Calculated properties

Formula  Symmetry  Case  Theory  Remark  Result
bcc Mo(110) / L12 Zr3Al(111) junction  -  listed from the bottom up, matched at 18:4 surface cells, strained by up to 2.3%, close-packed rows parallel  PBEsol + Landauer transport  the same calculation in r2SCAN missed its lab check on sharp joins of pure metals; an idealized interface  resistance–area product (RA) 1.76 fΩ m²; average reflection probability R for electrons incident from the lower Mo side 73.0 %; R̄ for electrons incident from the upper Zr3Al 38.4 %; G/A (Landauer) 0.3175 ×10¹⁵ S/m²
hydrolytic cleavage of the silicon–nitrogen bond of the SiCN model compound Si(OH)3-NHSi(CH3)3 by H2O in an aqueous medium  -  3 further explicit waters, in pure water, associative path  r²SCAN-D4/SMD//B3LYP-D4  this method missed its lab check; ωB97M-V's Si-N barriers are far below those from measured etch rates  ΔG‡ at 25 °C (maximum rise in G from the reactants or any prior minimum) 68.0 kJ mol⁻¹; log10 of the Eyring rate constant per bond (s⁻¹) in pure water at 25 °C 0.9
zinc blende Zn0.67Mg0.33O with Sn on 2.08% of the cation sites and compensating vacancies on 2.08% of the cation sites  -  stress-free, one quasi-random Zn30Mg16SnO48 cell  GGA-PBEsol  not checked against measurements  a-axis lattice parameter 4.566 Å
NiAs-type platinum monobismuthide  -  -  RPBE + Boltzmann transport  the same calculation in r2SCAN missed its lab check  electron-phonon resistivity at 673 K along [100] 25.8 micro-ohm cm; electrical resistivity due to phonon scattering at 673 K, current along c 38.1 micro-ohm cm; directionally averaged electron-phonon resistivity at 673 K 28.9 micro-ohm cm
gaseous SiBr4  -  -  PBE0-D3(BJ)  -  molecular dipole 0.00 D; orbital energy of the HOMO -8.65 eV; calculated HOMO-LUMO energy gap 6.90 eV; zero-point vibrational energy (ZPVE) 13.7 kJ mol⁻¹; S° at T = 298 K 375 J/(mol K); ω of the strongest IR band (harmonic) 494 cm-1
the aqueous equilibrium [Ce(HO2)2(H2O)5]²⁺ + HO2⁻ ⇌ [Ce(HO2)3(H2O)4]⁺ + H2O  -  ligand, in any protonation state: peroxide  PBE0-D3(BJ)/SMD//B3LYP-D4 with no outer waters  the same calculation in ωB97M-V/SMD missed its lab check; the method's mean absolute error on like measurements is 8.8 log units  base-10 logarithm of the binding constant K at 25 °C 20.0
gas-phase reaction CaEt2 → CaEt + Et  -  -  a collision-limit estimate on PBE0-D3(BJ)  not checked against measurements  upper-limit estimate of log10(k_∞ / s⁻¹) at T = 200 °C 0.0; upper-limit estimate of log10(k_∞ / s⁻¹) at T = 300 °C 3.3; upper-limit estimate of log10(k_∞ / s⁻¹) at T = 400 °C 5.6
4H-silicon carbide  -  substitutional Pt on the Si site (PtSi), on the hexagonal site of Si, net spin 0 μB at charge +2 and 1 μB at charge +1  HSE06 + one-dimensional multiphonon theory  such values missed their lab check badly, and real capture can be far faster  hole-capture cross section of the +1 charge state at 300 K, direct multiphonon process 2.1e-19 cm²; hole-capture cross section of the +1 charge state at 150 K, direct multiphonon process 3.1e-20 cm²; hole-capture cross section of the +1 charge state at 450 K, direct multiphonon process 5.8e-19 cm²; direct multiphonon rate coefficient for hole capture at T = 300 K into the defect with initial charge q = +1 2e-12 cm³/s; E_a(σ_p) near 300 K, q = +1 before capture 0.07 eV
wurtzite zinc oxide  P63mc  boron at the zinc position, +1 charge state, 1 × 10²⁰ defects per cm³, excluding phonon scattering by free carriers  r²SCAN + T-matrix and Boltzmann transport  this method missed its lab check on dopants that give free carriers; the longest shear waves are probably too slow  mean rate of pure mass-difference scattering of phonons by defects at 0.5 THz 0.0083 ns⁻¹; mean rate of pure mass-difference scattering of phonons by defects at 1 THz 0.12 ns⁻¹
RuAl (CsCl prototype), Σ3 (111)[1-10] symmetric tilt grain boundary, S on Ru site  -  one solute atom per 0.62 nm²  RPBE  not checked against measurements  segregation energy at the most stable site, relative to a substitutional site in bulk RuAl (negative = favorable segregation) -1.17 eV
Si(100)-(2×1) with the dangling bond of every dimer atom saturated by one H  -  C atom (in C6H19AlN3; bonded to 3 H and N; C-N 1.48 Å; one of 2 alike) of reacted Al(NMe2)3 (turned into C6H19AlN3 (with H from the slab, on Si)), coverage 0.85 per nm²  r²SCAN on r²SCAN+rVV10 geometries  other products may be lower  Bader charge on C in the ground state 0.25 e; Q_Bader of C (final state, incl. core-hole charge) -0.83 e; adsorbate's uptake of Bader electrons in response to core ionisation (overstates the charge transfer) 0.12; highest minus lowest initial-state C 1s core-level shift (CLS) among like atoms 0.13 eV
amorphous SiO2 bearing 4.1 OH groups per square nanometer  -  S atom (in a molecule with no bond to the surface; bonded to H and C; accepting an H bond from O, donating an H bond to O) of intact adsorbed PhSH, coverage 0.69 per nm²  PBEsol ΔSCF on r²SCAN+rVV10 geometries  its lab check passed, but had no case like this; one small patch, and a learned potential made the glass; the surface is metastable, as it has a lower form  S 2p3/2 XPS peak position on a binding-energy scale zeroed at the adsorbate-free surface's vacuum level and calibrated with one measured line 169.08 eV